When a CuInP2S6-type monolayer of CuAlP2S6 (uniform polarization reversal at fixed lattice, starting with the dipole pointing up, s is the path length over all atoms) is calculated with r²SCAN+rVV10 (remark: not checked against measurements), the E − E<sub>start</sub> at s = 0.26 Å is 24.0 meV per 10-atom cell, the E − E<sub>start</sub> at s = 0.52 Å is 70.4 meV per 10-atom cell, the E − E<sub>start</sub> at s = 0.78 Å is 120.5 meV per 10-atom cell, the E − E<sub>start</sub> at s = 1.02 Å is 155.0 meV per 10-atom cell and the E − E<sub>start</sub> at s = 1.3 Å is 166.3 meV per 10-atom cell.